| Crystal | Theory | Remark | Result |
|---|---|---|---|
| W/Ag(110) (single adatom) | RPBE | the same calculation in r2SCAN+rVV10 missed its lab check on barriers; the adatom is metastable, as it's lower once it enters or rearranges the surface | hopping diffusion barrier in the second easiest direction 1.148 eV; barrier for exchange with a surface atom 0.057 eV |
| single Sb adatom on clean InP(110) | r²SCAN+rVV10 | this method missed its lab check on barriers | hopping diffusion barrier in the second easiest direction 1.050 eV |
| single Ag atom adsorbed on the H-passivated Ge(100)-2×1 surface with one H per dimer atom | PBEsol | the same calculation in r2SCAN+rVV10 missed its lab check on barriers; the search for paths was incomplete; a lower route may have been missed; a saddle lies slightly off the traced path; it lies within the top layers, so is no ordinary adatom; it has partly or wholly broken a bond of the surface; relaxed in another spin state, of nearly the same energy | hopping diffusion barrier in the second easiest direction 0.565 eV |
| a single Pd adatom on bare tetragonal W2N(001), of the β-Mo2N type | RPBE | the same calculation in r2SCAN+rVV10 missed its lab check on barriers; the surface is metastable, as it has a lower form | hopping diffusion barrier in the second easiest direction 1.331 eV |
| a single Mg adatom on Si(100)-(2×1), with one OH and one H on each dimer, and every OH on the same side of the row | r²SCAN+rVV10 | this method missed its lab check on barriers; the adatom is only metastable, as it can react with the surface; the search for paths was incomplete; may depend on the cell and k-mesh | hopping diffusion barrier in the second easiest direction 0.772 eV |